DFT results

[r2SCAN+rVV10] AgGeIO₆ (space group P312, No. 149): density = 5.90 g/cm³, energy above competing phases = 53 meV/atom, cohesive energy = 3.66 eV/atom
[r²SCAN] Zr₈N₅ (space group P-4m2, No. 115): density = 6.83 g/cm³, energy above competing phases = 31 meV/atom, cohesive energy = 6.87 eV/atom, states at Fermi level = 0.44 per eV per atom